Ni5 Pd1 Ti2 (I4/mmm, no. 139) | MACE-MPA-0 (machine-learned potential) | incompressibility 189 GPa
(010)-oriented Mg3 Se1 Te2 surface (Cc, no. 9), 20.0 Å slab | PBEsol | electron affinity (EA) 3.50 eV
(010)-oriented ordered PbS<sub>0.4</sub>Se<sub>0.2</sub>Te<sub>0.4</sub> surface (C2/m, no. 12), 8.7 Å slab | HISS | calculated energy band gap 1.79 eV
Sn1 Te2 Y3 (C2/m, no. 12), Bi<sub>Y</sub> defect (site 2 of 2), sublattice concentration 1/15 | r²SCAN | mean density of states in a window of roughly ±0.4 eV centred on E<sub>F</sub> 0.330 states/eV per atom
(100)-oriented Pt8 Ti1 surface (I4/mmm, no. 139), 16.6 Å slab | PBEsol | workfunction 5.31 eV
HgTeCl (P-1) | LDA | electron effective mass m* 0.17 m₀
Al2 Np1 (Fd-3m, no. 227), Zr<sub>Np</sub> defect, sublattice concentration 1/8 | PBEsol | mean density of states in a window of roughly ±0.4 eV centred on E<sub>F</sub> 1.772 states/eV per atom | spin polarization near the Fermi level 66.13 % | net magnetic moment of the simulation cell (spin only) 29.44 Bohr magnetons | maximum site-projected spin moment 3.825 Bohr magnetons
Pt4AuCu (P4/mmm), (110) surface, 5.9 Å film | r²SCAN | workfunction 5.45 eV
(110)-oriented Cu1 H2 K1 surface (C2/m, no. 12), 8.3 Å slab | PBEsol+D3(BJ) | electron affinity (EA) 1.71 eV
Al1 Co1 Ir1 Ta1 (P4mm, no. 99), Ti<sub>Ta</sub> defect, sublattice concentration 1/8 | HSE06 | mean density of states in a window of roughly ±0.4 eV centred on E<sub>F</sub> 0.422 states/eV per atom
ordered Mg<sub>0.5</sub>Cd<sub>0.25</sub>Hg<sub>0.25</sub>Te (I-4, no. 82) | PBEsol+D3 (remark: doubtful: it includes the strain energy of another functional's geometry) | formation energy -0.49 eV per atom
Ba1 Si2 (P6/mmm, no. 191), Zn<sub>i</sub><sup>0</sup> defect, supercell size: 36 atoms, chemical potential limit: Ba-rich | r²SCAN | energy of formation 2.64 eV
CaMoSiO5 (C2/c), neutral O vacancy (site 3 of 3), 32-atom cell, from the pure elements | LDA (remark: doubtful: it includes the strain energy of another functional's geometry) | energy of formation 5.87 eV
As1 In6 Sb5 (P-1, no. 2), Si<sub>Sb</sub> defect (site 3 of 3), sublattice concentration 1/10 | PBEsol | mean density of states in a window of roughly ±0.4 eV centred on E<sub>F</sub> 0.555 states/eV per atom
Rh3 Sn1 (Fmmm, no. 69) | r²SCAN | cell parameter a 5.643 Å | b-axis lattice constant 5.644 Å | unit-cell parameter c 7.586 Å | density 11.75 g/cc | average nearest-neighbor distance 2.753 Å | average distance from Sn to its 12 nearest neighbors 2.776 Å
(11-20)-oriented Co3 Ni3 Pd2 surface (R3m, no. 160), 6.4 Å slab | PBEsol | γ<sub>surf</sub> 2.26 J/m^2